First-principles data

Calculations on an In atom (neighbours O at 2.14, 2.14, 2.15, 2.18, 2.20 and 2.36 Å; nearest metal Zn at 2.99 Å; 4.17 Å from the defect) at an O vacancy holding two H (charge +1; as two H on metals; the missing O was bonded to 2 In and 1 Ga; nearest metals Ga at 1.7 Å, In at 2.1 Å, Zn at 3.1 Å, In at 3.3 Å and Zn at 3.3 Å) in amorphous In-Ga-Zn oxide (In:Ga:Zn = 5:1:6) with HSE06 on r²SCAN geometries (remark: a learned potential made the glass; the structure isn't a minimum in HSE06; this form is never the stable one in HSE06) yield a s-projected atomic spin population (PAW sphere) of -0.001 electrons, a p-orbital spin population in the atom's PAW sphere of 0.001 electrons and a l = 2 spin population in the atom's PAW augmentation sphere of 0.001 electrons.
Calculations on an In atom (neighbours O at 2.13, 2.13, 2.21, 2.21 and 2.26 Å; nearest metal Zn at 3.11 Å; 4.39 Å from the defect) at an O vacancy holding two H (charge +1; as H2; the missing O was bonded to 2 In and 1 Ga; nearest metals In at 2.1 Å, Ga at 2.3 Å, In at 3.0 Å, Ga at 3.7 Å and Ga at 3.8 Å) in amorphous-phase InGaZnO4 with r2SCAN (remark: a learned potential made the glass; it may ionize in a larger cell; this form is never the stable one in HSE06) yield a s-projected atomic spin population (PAW sphere) of 0.004 electrons, a p-orbital spin population in the atom's PAW sphere of 0.000 electrons and a l = 2 spin population in the atom's PAW augmentation sphere of 0.000 electrons.
With HSE06 on r²SCAN geometries, we obtain for a Zn atom (neighbours O at 1.90, 1.93, 1.99 and 2.00 Å; nearest metal Zn at 2.74 Å; 4.1 Å from the defect) at an O vacancy holding one H (charge 0; as H on metal; the missing O was bonded to 1 Ga and 3 Zn; nearest metals Ga at 1.7 Å, Zn at 2.0 Å, Zn at 2.0 Å, Zn at 2.2 Å and Zn at 3.1 Å) in amorphous Ga-Zn-O with Ga:Zn = 1:5 (remark: a learned potential made the glass; this form is never the stable one in HSE06) a s-projected atomic spin population (PAW sphere) of 0.002 electrons, a p-orbital spin population in the atom's PAW sphere of 0.002 electrons and a l = 2 spin population in the atom's PAW augmentation sphere of 0.001 electrons.
With r2SCAN, we obtain for an O atom (neighbours Zn at 1.95 Å (which has 4 O), Zn at 2.03 Å (5 O), In at 2.11 Å (4 O), In at 2.23 Å (6 O); 3.04 Å from the defect) at an O vacancy (charge +1; the missing O was bonded to 2 In and 2 Zn; nearest metals In at 2.0 Å, Zn at 2.3 Å, Zn at 2.5 Å, In at 2.7 Å and Zn at 3.2 Å) in amorphous In-Zn-O with In:Zn = 1:2 (remark: a learned potential made the glass; it may ionize in a larger cell; this form is never the stable one in HSE06) a s-projected atomic spin population (PAW sphere) of 0.006 electrons and a p-orbital spin population in the atom's PAW sphere of 0.055 electrons.
With LAK on r²SCAN geometries, we obtain for an H atom (neighbours Zn at 1.69 Å (which has 4 O), In at 2.07 Å (5 O); nearest O at 2.32 and 2.45 Å) at interstitial H (charge 0; as H on metal; nearest metals Zn at 1.7 Å, In at 2.1 Å, Zn at 2.6 Å, In at 2.8 Å and In at 3.0 Å) in amorphous phase of In-Ga-Zn-O with 2:1:1 cation stoichiometry (remark: a learned potential made the glass; the structure isn't a minimum in HSE06; this form is never the stable one in HSE06) a s-projected atomic spin population (PAW sphere) of 0.141 electrons.
Calculations on a Ga atom (neighbours O at 1.84, 1.85 and 1.89 Å; nearest metal Ga at 3.17 Å; 3.75 Å from the defect) with the most spin in its sphere at an O vacancy holding two H (charge +1; as one H on metal and a hydroxyl; the missing O was bonded to 3 Ga; nearest metals Ga at 2.0 Å, Ga at 2.2 Å, Ga at 2.6 Å, Ga at 2.7 Å and Ga at 2.9 Å) in amorphous-phase Ga2O3 with LAK on r²SCAN geometries (remark: a learned potential made the glass; this form is never the stable one in HSE06) yield a s-projected atomic spin population (PAW sphere) of 0.149 electrons, a p-orbital spin population in the atom's PAW sphere of 0.130 electrons and a l = 2 spin population in the atom's PAW augmentation sphere of 0.001 electrons.
Calculations on a Ga atom (neighbours O at 1.86, 1.86, 1.89 and 1.98 Å; nearest metal Ga at 2.98 Å; 2.1 Å from the defect) at an O vacancy (charge +1; the missing O was bonded to 1 In and 2 Ga; nearest metals In at 2.1 Å, Ga at 2.1 Å, Ga at 2.8 Å, Ga at 3.2 Å and Ga at 3.3 Å) in amorphous phase of In-Ga-Zn-O with 1:3:2 cation stoichiometry with HSE06 on r²SCAN geometries (remark: a learned potential made the glass; it may ionize in a larger cell; this form is never the stable one in HSE06) yield a s-projected atomic spin population (PAW sphere) of 0.011 electrons, a p-orbital spin population in the atom's PAW sphere of 0.008 electrons and a l = 2 spin population in the atom's PAW augmentation sphere of 0.008 electrons.
Calculations on an O atom (neighbours Ga at 1.86 Å (which has 5 O), In at 2.14 Å (5 O); H at 0.994 Å; 0.99 Å from the defect) at interstitial H (charge 0; as a hydroxyl; nearest metals Ga at 2.1 Å, Ga at 2.4 Å, In at 2.7 Å, Ga at 2.7 Å and Ga at 3.3 Å) in amorphous In-Ga-O with In:Ga = 1:5 with r2SCAN (remark: a learned potential made the glass; this form is never the stable one in HSE06) yield a s-projected atomic spin population (PAW sphere) of 0.009 electrons and a p-orbital spin population in the atom's PAW sphere of 0.060 electrons.
Calculations on a Ga atom (neighbours O at 1.85, 1.89, 2.06 and 2.08 Å; H at 1.69 Å; nearest metal Zn at 2.88 Å; 1.69 Å from the defect) at an O vacancy holding one H (charge 0; as H on metal; the missing O was bonded to 2 In, 1 Ga and 1 Zn; nearest metals In at 1.7 Å, Zn at 1.9 Å, Ga at 2.5 Å, In at 2.7 Å and Zn at 3.9 Å) in amorphous phase of In-Ga-Zn-O with 1:2:1 cation stoichiometry with LAK on r²SCAN geometries (remark: a learned potential made the glass; this form is never the stable one in HSE06) yield a s-projected atomic spin population (PAW sphere) of 0.026 electrons, a p-orbital spin population in the atom's PAW sphere of 0.030 electrons and a l = 2 spin population in the atom's PAW augmentation sphere of 0.007 electrons.
Calculations on a Ga atom (neighbours O at 1.79, 1.83 and 1.86 Å; nearest metal Zn at 2.78 Å; 1.91 Å from the defect) with the most spin in its sphere at an O vacancy (charge +1; the missing O was bonded to 1 Ga and 2 Zn; nearest metals Zn at 1.7 Å, Ga at 1.9 Å, Zn at 2.1 Å, Ga at 3.1 Å and Ga at 3.4 Å) in amorphous Ga-Zn-O with Ga:Zn = 1:1 with r2SCAN (remark: a learned potential made the glass; this form is never the stable one in HSE06) yield a s-projected atomic spin population (PAW sphere) of 0.057 electrons, a p-orbital spin population in the atom's PAW sphere of 0.094 electrons and a l = 2 spin population in the atom's PAW augmentation sphere of 0.014 electrons.